Simulation summary

SnPtS2Se2 (C2/m), -0.8% strain applied along the [001] axis by PBE0 → calculated band gap Eg 1.7 eV
LaPt3B (P4mm) by PBEsol → B0 186 GPa
Zr3S2Se4 (P-3m1), -1% biaxial strain in the (0001) plane by r²SCAN+D3(BJ) → strain perpendicular to the (0001) plane 0.424 %
SnGeSi2O8 (Immm) by DD-PBE0 → calculated band gap Eg 5.6 eV
CoRu3Pd4Si4 (I-42m) by BEEF-vdW → magnetic moment 0.2 μB per atom
Ag3AuInSn (P3m1) by HSE06 → enthalpy of formation 0.0 eV/atom
CaMg2P2 (P-3m1), -3.6% strain applied along the [0001] axis by PBEsol (remark: without LO-TO splitting) → top zone-centre optical mode 325 1/cm
B2 RuAl (Pm-3m), -3% strain applied along the [111] axis by PBEsol+DMFT → largest local d moment surviving at long times in the paramagnet 0.131 Bohr magnetons, largest instantaneous d-electron local moment 1.401 Bohr magnetons, quasiparticle mass renormalization 1.201
Ca3MgRh4N4 (I-42m) by TPSS (remark: doubtful: it includes the strain energy of another functional's geometry) → enthalpy of formation -0.5 eV/atom
LaAgPdAu (Pmmm) by vdW-DF3-opt1 → mean atomic volume 21 Å³/atom
MoCu2Al (P63/mmc) by PBEsol → C13 109.0 GPa, C33 312.4 GPa, C44 57.61 GPa, maximum spin magnetic moment on a single atom 0.678 Bohr magnetons, Hill-averaged Poisson ratio 0.359, longitudinal wave speed cL in a polycrystal 5.632 km s⁻¹
KYIn2Cl6 (R3) by r²SCAN+rVV10 (remark: doubtful: it relaxed to a cell whose proportions differ from the given one's by over 8%) → direction-averaged hole mass mh (harmonic mean) 2.909 m0